{"compound": "RbZnSb", "space_group": "P63/mmc", "method": "HSE06", "net magnetic moment μ [μB per atom]": 0.00}
{"compound": "CsV3O6(SeO3)(TeO3)", "space_group": "P6_3", "method": "r2SCAN", "calculated direct band gap [eV]": 2.94}
{"compound": "RhIrSi2", "space_group": "P2_1/m", "method": "r2SCAN", "ΔH_f [eV atom⁻¹]": -0.80}
{"compound": "CaHgO2", "space_group": "R-3m", "method": "r2SCANh", "calculated bandgap energy [eV]": 3.70}
{"compound": "CsMnP", "space_group": "P4/nmm", "method": "r2SCAN+rVV10", "electron effective mass [m_e]": 0.66}
{"compound": "KTaO3", "space_group": "Fd-3m", "method": "r2SCAN", "mass per unit volume [g/cm³]": 6.02, "ΔE vs. competing phases [meV/atom]": 47, "cohesive energy [eV atom⁻¹]": 6.35, "measured": "KTaO3 (cubic, Pm-3m): density 7.015 g/cm³ (single crystal)"}
{"compound": "BaAu2S8O28", "space_group": "I422", "method": "r2SCAN+rVV10", "net magnetic moment μ [μB per atom]": 0.00}
{"compound": "FeNiP4", "space_group": "P21/c", "system": "no spin", "method": "r2SCAN+rVV10", "mass per unit volume [g/cm³]": 5.02, "cohesive energy [eV atom⁻¹]": 4.41, "N(E_F) [per eV per atom]": 0.145}
{"compound": "filled skutterudite SrOs4Sb12", "method": "a learned potential, quasi-harmonic to first order, on a structure that the potential relaxed and DFT didn't", "α_c (300 K, MLIP) [ppm/K]": 7.7}
{"compound": "PbCl4", "space_group": "P-43m", "method": "LDA", "TDDFT absorption depth at 30.4 nm [nm]": 77.8, "TDDFT absorption depth at 58.4 nm [nm]": 14.0, "TDDFT reflectance at 30.4 nm [%]": 0.17, "TDDFT reflectance at 58.4 nm [%]": 5.2, "ratio of the absorption depth at 30.4 nm to that at 58.4 nm": 5.5}
{"compound": "Na2GeBr4", "space_group": "Fmm2", "method": "r2SCAN+rVV10", "mass per unit volume [g/cm³]": 3.61, "ΔE vs. competing phases [meV/atom]": 10, "cohesive energy [eV atom⁻¹]": 3.01}
{"compound": "TlSbS2", "space_group": "R3", "method": "HSE06", "calculated bandgap energy [eV]": 1.35, "measured": "TlSbS2 (P-1): band gap 1.56 eV (300 K, indirect, reflectivity)"}
{"compound": "γ-WO3", "method": "r2SCAN", "high-frequency relative permittivity": 5.33, "wavenumber of the softest optical phonon [cm⁻¹]": 35, "highest zone-centre vibrational frequency including the LO shift [cm⁻¹]": 1075, "highest principal index of refraction": 2.48, "maximum principal value of the tungsten Born effective charge tensor [e]": 10.29, "measured": "electronic permittivity 5 (300 K)"}
{"compound": "Mn2ZnAs2", "space_group": "P2/m", "method": "HSE06", "calculated bandgap energy [eV]": 0.68}
{"compound": "LuAuO2", "space_group": "R-3m", "method": "HSE06, of the electrons alone, at long wavelengths", "optical anisotropy Δn": 0.143, "refraction index": 2.219}
{"compound": "Ti2AlB2", "space_group": "P-6m2", "method": "r2SCAN", "ΔH_f [eV atom⁻¹]": -0.83}
{"compound": "Ba3LaP3", "space_group": "R3c", "method": "r2SCAN+rVV10", "electron effective mass [m_e]": 0.67}
{"compound": "Cs2CrCl6", "space_group": "I4/mmm", "method": "r2SCAN+rVV10", "remark": "the magnetic order is undecided", "net magnetic moment μ [μB per atom]": 0.00}
{"compound": "Bi(TeO3)F", "space_group": "P21", "method": "G0W0 from r2SCAN (with r2SCAN's spin-orbit coupling added)", "calculated smallest direct gap from G0W0 with spin-orbit coupling [eV]": 4.76, "calculated direct QP gap minus fundamental QP gap (G_0W_0, SOC included) [eV]": 0.10}
{"compound": "Si3Cl4F6", "space_group": "P-1", "method": "r2SCAN+rVV10 with independent particles and HSE06's gap, where absorption reaches 1 per μm", "photon energy at α = 1 × 10⁴ cm⁻¹ [eV]": 3.15}
{"compound": "low-temperature LaIr2Si2", "method": "r2SCAN", "maximum phonon frequency ω_max at the Gamma point (no NAC) [cm⁻¹]": 407, "wavenumber of the softest optical phonon [cm⁻¹]": 115, "in-phase vibration frequency of La and its periodic replicas [cm⁻¹]": 115}
{"compound": "HfMo2O8", "space_group": "P4/nnc", "method": "r2SCAN", "high-frequency relative permittivity": 3.88, "min ω_opt(Γ) [cm⁻¹]": 101, "highest zone-centre vibrational frequency including the LO shift [cm⁻¹]": 992}
{"compound": "Sb2O3", "space_group": "P321", "method": "r2SCAN+rVV10", "mass per unit volume [g/cm³]": 4.41, "cohesive energy [eV atom⁻¹]": 4.13, "measured": "Sb2O3 (phase not stated): cohesive energy 4.14 eV per atom (heats of formation); Sb2O3 (valentinite, Pccn): density 5.7 g/cm³"}
{"compound": "Y6B7F6", "space_group": "Amm2", "system": "compare: mixture", "method": "RPBE", "GGA-RPBE energy gap [eV]": 0.00}
{"compound": "SrAl2SiO6", "space_group": "Cmcm", "system": "temperature: 300", "method": "Boltzmann equation in PET-MAD, on a structure that the potential relaxed and DFT didn't", "coherence fraction κ_C/κ_L at 300 K (MLIP, BTE) [%]": 4, "fraction of the scattering of heat-carrying phonons arising from four-phonon (4ph) processes at 300 K in a Boltzmann transport calculation with a machine learning interatomic potential (MLIP) [%]": 3, "phonon mean free path at which the normalized cumulative κ_L reaches 0.5 (BTE with an MLFF, T = 300 K) [nm]": 21.3}
{"compound": "SrTe2Br", "space_group": "Cmcm", "method": "r2SCAN+rVV10", "mass per unit volume [g/cm³]": 5.57, "ΔE vs. competing phases [meV/atom]": 39, "cohesive energy [eV atom⁻¹]": 3.49, "N(E_F) [per eV per atom]": 0.17}
{"compound": "MgFe2P2", "space_group": "I4/mmm", "method": "r2SCAN", "maximum phonon frequency ω_max at the Gamma point (no NAC) [cm⁻¹]": 407, "wavenumber of the softest optical phonon [cm⁻¹]": 188, "root-mean-square vibrational frequency [cm⁻¹]": 290}
{"compound": "LiBeSb", "space_group": "P6_3mc", "method": "HSE06", "calculated direct band gap [eV]": 1.77}
{"compound": "TlCu3Se2", "space_group": "C2/m", "method": "r2SCAN+rVV10", "mass per unit volume [g/cm³]": 7.99, "ΔE vs. competing phases [meV/atom]": 24, "cohesive energy [eV atom⁻¹]": 3.59}
{"compound": "LaRe2Ga2C", "space_group": "P4/mmm", "method": "r2SCAN", "ΔH_f [eV atom⁻¹]": -0.35}
{"compound": "Ra2AuHg", "space_group": "Fm-3m", "method": "isotropic Eliashberg theory in PBEsol", "isotropic Migdal–Eliashberg critical temperature [K]": 1.7}
{"compound": "Sc2CuAl", "space_group": "Fm-3m", "method": "r2SCAN", "calculated bandgap energy [eV]": 0.00}